Computed values

According to PET-OMAD-S (machine-learned potential), ordered Cd$_{0.5}$Hg$_{0.5}$S$_{0.5}$Te$_{0.5}$ in Pmm2, orthorhombic (remark: without LO-TO splitting) has a highest zone-center phonon frequency of 239 cm-1.
According to HSE06, Cu$_5$Ge in Cmmm, orthorhombic (remark: without LO-TO splitting) has a highest zone-center phonon frequency of 217 cm-1.
At the WC level, ordered Mg$_{1.5}$Zn$_{0.5}$GeO$_4$ in R$\bar{3}$m, rhombohedral shows an energy of mixing from Mg2GeO4 and Zn2GeO4 in the Fd-3m structure of -6.936 meV/atom.
At the r²SCAN+D3(BJ)-ATM level, ordered MgScMo$_{0.5}$W$_{0.5}$O$_4$ in C2/m, monoclinic (+1.5% [010] uniaxial strain) (remark: not the ground state) shows a largest spin moment on one atom of 1.598 μB.
At the r²SCAN level, InHOSe in P21/m shows a static dielectric constant of 10.0.
According to r²SCAN, CaSn2S3 in I4/mmm (+0.5% uniaxial strain along [100]) has an energy relative to the unstrained cell of 0.103 meV/atom and a uniaxial stress, positive in tension of 0.387 GPa.
At the PBEsol level, BaNi$_2$P$_2$ in I4/mmm, tetragonal (P = 1.5 GPa) (remark: without LO-TO splitting) shows a highest zone-center phonon frequency of 348 cm-1.
According to MACE-MPA-0 (machine-learned potential), MgNiPtZn in F$\bar{4}$3m, cubic has a lowest optical phonon at the zone centre (negative if imaginary) of 126.0 cm⁻¹.